Simulation summary

Within DFT (PBE), the (010) surface of WMo in Cmmm (13.5 Å film) is found to have a surface energy of 3.00 J/m2.
Within DFT (PBE), the (11-20) face of trigonal NbZrHfN3 in No. 156 (t_film = 4.8 Å) is found to have a surface energy of 2.47 J/m2.
Within DFT (PBE), the (010) face of monoclinic Al3BP4 in No. 8 (t_film = 3.7 Å) is found to have a surface energy of 0.54 J/m2.
The (100) face of tetragonal AlGa2P3 in No. 119 (t_film = 5.8 Å) was studied in MACE-MPA-0 (machine-learned potential), where its surface energy equals 0.77 J/m2.